| compound | symmetry | case | theory | remark | result |
|---|---|---|---|---|---|
| TaN | P6̄2m | Bᵢ center, B replaces N and the displaced N goes off-lattice (lowest-energy site), 1 N neighbours, vs. α-rhombohedral B | r²SCAN | not checked against measurements | solution energy without ZPE correction 3.38 eV |
| aqueous Ge(OH)F₂-SiH₃ + HF₂⁻ reaction (Ge–Si cleavage, SiGe cluster model) | - | 3 extra explicit H2O, [etchant] = 1 M, associative alternative to the lowest pathway found | ωB97M-V/C-PCM//B3LYP-D4 | this method missed its lab check; rough, as a constrained structure stands in for a saddle; ωB97M-V's barriers for Ge and SiGe are far above those from measured etch rates | effective activation Gibbs energy at 25 °C (maximum rise above the lowest preceding minimum, reactants included) 166.7 kJ/mol |
| one Br atom on free-standing monolayer 1H-MoS2 with one S vacancy in the upper face | - | where it lands from above | r²SCAN+rVV10 | - | height above the mid-plane of the sheet 1.96 Å; net Bader charge of bromine -0.41 e; μ_Br (PAW sphere) 0.07 μ_B; distance d(Br–Mo) from the guest Br to the sheet's closest Mo 2.63 Å; maximum atomic displacement in the sheet 0.22 Å; net spin moment 1 μ_B |
| O occupying one C site near the interface between (112̄0)-oriented 4H-SiC and its SiO₂ overlayer | - | interface 1, depth 2.5 Å on the 4H-SiC side | TASK | one site in one model; one charge is only metastable; the same calculation in HSE06 missed its lab check | +2/+1 CTL referenced to the 4H-SiC VBM -0.74 eV |
| reaction AlH3(N(CH3)3)* → AlH3* + N(CH3)3* on Rh(111) precovered with 1.3 hfac per nm² | - | 1.57 nm² cell, hfac: hexafluoroacetylacetonate | harmonic transition-state theory on optB88-vdW//rev-vdW-DF2 | the same calculation in rev-vdW-DF2 missed its lab check on clean surfaces' barriers; it may split as it lands; only an estimate, as no saddle converged; may be too fast, as any rise to the separated fragments isn't counted | lg(k_fwd/s⁻¹) at 200 °C -13.3; lg(k_fwd/s⁻¹) at 300 °C -8.4; lg(k_fwd/s⁻¹) at 400 °C -5.0 |
| Si-Si bond cleavage in SiF₃-SiH₂OH (a cluster model of silicon) by F⁻ in aqueous solution | - | associative attack at 1 molar etchant, with 3 more water molecules included explicitly | B3LYP-D4/C-PCM | this method missed its lab check | free-energy increase ΔG at 25 °C between the two states identified by ωB97M-V as setting the barrier 94.6 kJ/mol |
| amorphous HfO₂ with 6.7×10¹⁴ F atoms/cm² | - | ligand transfer F* + HI → I* + HF, which hands I to a top Hf atom (originally bonded to 5 F and 1 O), 1.19 nm² slab cell | rev-vdW-DF2//r²SCAN+rVV10 | not checked against measurements; one patch of a glass that a learned potential made; the surface is metastable, as it has a lower form | energy of the most strongly bound state found relative to the separated reactants -0.55 eV; E(separated products) − E(most strongly bound state found) 0.87 eV |
| bare, unpassivated (001) surface of the C54 polymorph of TiSi₂ | - | C atom (bonded to 3 H and O) of intact adsorbed SiMe3(OMe), adsorption density 0.64 nm⁻² | RPBE ΔSCF on r²SCAN+rVV10 geometries | its lab check passed, but had no case like this; the thin slab distorts; the surface is metastable, as it has a lower form; at best metastable, as a reacted form is lower; a bond of the surface opens | EB(C 1s) (EF = 0, calibrated to one experimental line) 286.96 eV |